Relaxed structures from a DFT study of a free-standing (010) film of 5 cation layers cut from polar orthorhombic (Pca21) HfO2; polar axis c, bare

They can include metastable forms, forms that only their symmetry keeps from distorting, and reference structures, such as a clean host or a free molecule. Many lattices were held, and may come from another functional. Learned potentials proposed many of the starting structures, and made any amorphous part.

A film (10 Hf and 20 O atoms), relaxed in r2SCAN+rVV10:
30
Lattice="5.0381 0 0 0 5.2247 0 0 0 26.4" pbc="T T F"
O 2.604 1.146 6.991
O 0.193 3.55 7.36
Hf 1.451 5.124 7.978
Hf 3.838 2.333 8.147
O 4.837 0.651 8.772
O 2.577 3.819 9.05
O 2.396 1.182 9.567
O 4.696 2.939 9.979
Hf 3.928 4.949 10.44
Hf 1.486 2.639 10.731
O 0.773 4.703 11.185
O 2.919 3.682 11.933
O 3.345 0.969 11.985
O 0.718 1.784 12.365
Hf 1.734 0.013 12.976
Hf 4.022 2.494 13.315
O 0.391 3.959 13.819
O 2.471 1.485 14.34
O 2.845 4.129 14.615
O 4.88 1.69 15.04
Hf 1.33 3.041 15.567
Hf 3.567 0.399 15.94
O 0.091 4.375 16.444
O 2.133 1.597 16.847
O 2.443 4.129 17.368
O 4.503 1.285 17.706
Hf 0.886 5.22 18.296
Hf 3.244 2.562 18.493
O 4.754 3.843 19.136
O 2.041 1.278 19.409

A film (10 Hf and 20 O atoms), relaxed in r2SCAN+rVV10:
30
Lattice="5.0381 0 0 0 5.2247 0 0 0 26.6" pbc="T T F"
O 4.193 3.728 7.01
O 1.921 1.045 7.356
Hf 0.364 5.013 7.923
Hf 3.076 2.463 8.159
O 1.587 3.696 8.669
O 4.64 1.354 9.068
O 4.273 4.051 9.58
O 2.349 1.733 10.094
Hf 0.694 2.884 10.488
Hf 3.512 0.279 10.86
O 1.882 4.332 11.247
O 0.031 1.374 11.801
O 4.607 3.913 12.16
O 2.762 0.964 12.744
Hf 1.097 5.037 13.102
Hf 3.94 2.425 13.498
O 2.276 3.576 13.856
O 0.43 1.301 14.44
O 5.007 3.986 14.799
O 3.156 1.72 15.353
Hf 1.526 2.892 15.74
Hf 4.344 0.272 16.112
O 2.687 4.347 16.505
O 0.765 1.439 17.021
O 0.398 3.966 17.531
O 3.451 1.083 17.931
Hf 1.962 5.076 18.44
Hf 4.674 2.4 18.677
O 3.116 3.657 19.241
O 0.845 1.116 19.59
